DFT results

With ωB97M-V//ωB97X-D3(BJ), we obtain for the gas-phase dissociation AlMe2(iBu)⁻ → AlMe(iBu) + CH3⁻ (remark: not checked against measurements; the ion is at best metastable) a ΔE of dissociation at 0 K of 3.45 eV.
Calculations on the gas-phase dissociation Ti(MeCp)Br3⁺ → Ti(MeCp)Br2 + Br⁺ with ωB97M-V//ωB97X-D3(BJ) (remark: not checked against measurements; far from the other functionals) yield a ΔE of dissociation at 0 K of 5.50 eV.
With ωB97M-V//ωB97X-D3(BJ), we obtain for gas-phase bond cleavage in YCl₂Br⁻ yielding YCl₂ + Br⁻ (remark: not checked against measurements) a ΔE of dissociation at 0 K of 2.89 eV.
Calculations on the gas-phase dissociation InH3(NHMe2)⁻ (in loosely held pieces) → InH2(NHMe2)⁻ (as loosely held pieces) + H with ωB97M-V//ωB97X-D3(BJ) (remark: not checked against measurements; the ion is at best metastable; a dipole-bound anion wouldn't show in this basis) yield a ΔE of dissociation at 0 K of 2.17 eV.
Calculations on cleavage of the free In(NH₂) cation into In⁺ and a neutral NH₂ fragment with ωB97M-V//ωB97X-D3(BJ) (remark: not checked against measurements) yield a ΔE of dissociation at 0 K of 0.90 eV.
With ωB97M-V//ωB97X-D3(BJ), we obtain for the gas-phase dissociation InMe2(OtBu)⁻ → InMe(OtBu) + CH3⁻ (remark: not checked against measurements) a ΔE of dissociation at 0 K of 3.13 eV.
With ωB97M-V//ωB97X-D3(BJ), we obtain for the reaction SO₂(OH)⁺(g) → SO(OH)⁺(g) + O(g) (remark: not checked against measurements) a ΔE of dissociation at 0 K of 2.92 eV.
Calculations on the gas-phase dissociation Si(GeH3)Cl3⁻ → SiCl3⁻ + GeH3 with ωB97M-V//ωB97X-D3(BJ) (remark: not checked against measurements) yield a ΔE of dissociation at 0 K of 0.74 eV.
With ωB97M-V//ωB97X-D3(BJ), we obtain for the gas-phase dissociation PtCp(OH)⁺ → PtCp⁺ + OH (remark: not checked against measurements; a ground state's spin is unsure) a ΔE of dissociation at 0 K of 3.43 eV.
Calculations on gas-phase bond cleavage in HfCl₃Br⁻ yielding HfCl₃ + Br⁻ with ωB97M-V//ωB97X-D3(BJ) (remark: not checked against measurements) yield a ΔE of dissociation at 0 K of 2.45 eV.
With ωB97M-V//ωB97X-D3(BJ), we obtain for formation of the MoCl₂⁻ product ion from gas-phase MoCl₂(CO)⁻ by CO loss (remark: not checked against measurements) a ΔE of dissociation at 0 K of 1.02 eV.
With ωB97M-V//ωB97X-D3(BJ), we obtain for gas-phase bond cleavage in GaCl₃(CO)⁻ yielding GaCl₂(CO) + Cl⁻ (remark: not checked against measurements) a ΔE of dissociation at 0 K of 2.48 eV.
Calculations on the gas-phase dissociation Mo(CO)2(NO)⁻ → Mo(CO)2⁻ + NO with ωB97M-V//ωB97X-D3(BJ) (remark: not checked against measurements; unsure, as CCSD(T) disagrees; the double hybrid and the other functionals disagree) yield a ΔE of dissociation at 0 K of 2.93 eV.
Calculations on cleavage of free MoO₂S⁺ into MoOS and O with the charge retained on the O fragment with ωB97M-V//ωB97X-D3(BJ) (remark: not checked against measurements) yield a ΔE of dissociation at 0 K of 9.89 eV.
Calculations on the gas-phase dissociation MoOCl(NEtMe)⁻ → MoCl(NEtMe)⁻ + O with ωB97M-V//ωB97X-D3(BJ) (remark: not checked against measurements; a ground state's spin is unsure) yield a ΔE of dissociation at 0 K of 6.80 eV.
With ωB97M-V//ωB97X-D3(BJ), we obtain for formation of the TaCl₅⁻ product ion from gas-phase TaCl₅(OH₂)⁻ by H₂O loss (remark: not checked against measurements) a ΔE of dissociation at 0 K of 0.59 eV.